* the gas-phase abstraction Rh(EtCp)(chd) + Br → Rh(cyclo[CH2CHCHCHCHCH])(EtCp) + HBr, chd: 1,3-cyclohexadiene: transition-state theory with Eckart tunneling on r2SCAN-D4//ωB97X-D3(BJ) (remark: not checked against measurements; overstated, as the saddle lies below the reactants) log10 of the rate constant in cm³ molecule⁻¹ s⁻¹ (100 °C, high-pressure limit) -9.6, log10 of the rate constant in cm³ molecule⁻¹ s⁻¹ (200 °C, high-pressure limit) -9.5, log10 of the rate constant in cm³ molecule⁻¹ s⁻¹ (300 °C, high-pressure limit) -9.5, log10 of the rate constant in cm³ molecule⁻¹ s⁻¹ (400 °C, high-pressure limit) -9.4
* the gas-phase ligand exchange SnH3Cl + BH3 → SnH4 + BH2Cl: transition-state theory with Eckart tunneling on PW6B95-D3(BJ)//ωB97X-D3(BJ) (remark: not checked against measurements; overstated, as the saddle lies below the reactants) log10 of the rate constant in cm³ molecule⁻¹ s⁻¹ (100 °C, high-pressure limit) -12.4, log10 of the rate constant in cm³ molecule⁻¹ s⁻¹ (200 °C, high-pressure limit) -12.5, log10 of the rate constant in cm³ molecule⁻¹ s⁻¹ (300 °C, high-pressure limit) -12.5, log10 of the rate constant in cm³ molecule⁻¹ s⁻¹ (400 °C, high-pressure limit) -12.5